r2SCAN+U predicts that Li$_{4}$CrV$_{3}$O$_{8}$ [R$\bar{3}$m] has a bulk modulus of 132 GPa.
r²SCAN gives Sc$_{2}$CO [R$\bar{3}$m] a bulk modulus of 174 GPa.
r2SCAN+rVV10 gives TmAgTe₂ [P3m1, No. 156] (remark: 4f moments left out) a magnetic moment of 0.00 μB/atom.
r²SCAN gives Se$_{8}$S [C2] a density of 4.22 g/cm³, an energy above competing phases of 12 meV/atom and a cohesive energy of 2.56 eV/atom.
r²SCAN predicts that Rh$_{2}$TeO$_{6}$ [Pnnm] has a volume of 10.8 Å³/atom.
r²SCAN gives LaBiTeO$_{6}$ [P2$_{1}$2$_{1}$2$_{1}$] a bulk modulus of 116 GPa.
linear response in r2SCAN predicts that Nb$_{3}$S$_{4}$ [P6$_{3}$/m] (spin-orbit: if heavy) has an electron-phonon coupling λ of 0.79.
Boltzmann equation in r2SCAN+rVV10 predicts that In7As5S3 [Cm] has a share of the lattice thermal conductivity that is tunnelling between modes at 300 K by the Boltzmann equation in r2SCAN of 1.59 %, a ratio of the best direction's lattice thermal conductivity to the worst's at 300 K by the Boltzmann equation in r2SCAN of 1.50, a lattice thermal conductivity in its worst direction at 300 K by the Boltzmann equation in r2SCAN of 4.83 W/(m K), a mean width of the phonons, as a share of their frequency, at 300 K by the Boltzmann equation in r2SCAN of 1.17 %, a mean lattice thermal conductivity at 300 K by the Boltzmann equation in r2SCAN of 6.35 W/(m K) and a mean lattice thermal conductivity in r2SCAN with dispersion forces at 300 K in grains of 50 nm of 2.2 W/(m K).